Calculated properties

## Mo(N(CH3)2)4 adsorbed on Mo(321) precovered with 10.8 O per nm², 1.67 nm² cell
rev-vdW-DF2 results
remark: the layer rearranges into a higher form than its reference, and a lower one may exist
shortest bond from adsorbate Mo to surface Mo: 2.69 Å
shortest bond from adsorbate N to surface Mo: 2.17 Å
longest Mo-N bond length within the adsorbate: 2.14 Å
longest C-N bond length within the adsorbate: 1.49 Å